DFT results

| crystal | symmetry | case | method | remark | change in the relaxed work of separation per Y atom (its segregation energy from the crystal to the new surface, negative if it embrittles) [eV] | relative change in the relaxed work of separation (from the pure crystal's) [%] |
|---|---|---|---|---|---|---|
| copper (Cu) | Fm-3m, #225 | decohesion at a (111) layer of yttrium atoms substituting for copper, 4.52 Y per nm² or 1 per 4 primitive cells of the plane, neutral cell, cut between atomic planes 2.06 Å apart | r²SCAN+rVV10 on r²SCAN geometries | the same calculation in r2SCAN missed its lab check | -2.29 | -44.5 |
| Al | Fm-3m | cleavage through a sheet of Y on Al sites in the (111) plane, 3.63 Y per nm² or 1 per 4 primitive cells of the plane, neutral cell, cut between atomic planes 2.30 Å apart | RPBE on rescaled r²SCAN geometries | the same calculation in r2SCAN missed its lab check | -0.26 | -9.6 |